## ordered Cd₀.₂Zn₀.₈Se₀.₄Te₀.₆ [R3m], (112̄0) face, slab thickness = 8.4 Å
DFT (r2SCAN) results
E_vac − E_CBM: 3.53 eV

## ScPb₂BiO₆ [P2₁/c], (010) face, slab thickness = 8.8 Å
N12 results
E_vac − E_CBM: 4.53 eV

## Tl₂ReCl₂Br₄ [C2/m], (110) face, slab thickness = 5.7 Å
hybrid DFT (HSE06) results
remark: not the ground state
E_vac − E_CBM: 4.22 eV

## Na₃GaI₄ [I4/mmm], (100) face, slab thickness = 16.0 Å
DFT (r2SCAN) results
E_vac − E_CBM: 2.44 eV

## silver gallium oxide (AgGaO₂) [Pna2₁], (100) face, slab thickness = 10.9 Å
hybrid DFT (HSE06) results
E_vac − E_CBM: 4.68 eV

## ordered AgIn₀.₅Ga₀.₅SeTe [C2], (100) face, slab thickness = 15.6 Å
DFT (r2SCAN) results
E_vac − E_CBM: 5.15 eV

## AcZnAsO [P4/nmm], (101) face, slab thickness = 7.6 Å
DFT-PBEsol results
E_vac − E_CBM: 1.82 eV

## Ca₂PbSnO₆ [P2₁/c], (010) face, slab thickness = 11.6 Å
AM05 results
E_vac − E_CBM: 4.96 eV